Calculated properties

* Se₂V (#160), pressurized to 2 GPa: r2SCAN+D3(BJ) min. optical phonon freq. at Γ (imag. as negative) 134.5 cm-1